Simulation summary

Q: What does RPA@r²SCAN give for Be₂FeRuSi₂ (#38)?
A: The energy of mixing from BeRuSi and BeFeSi in the I4mm structure is 28.82 meV/atom.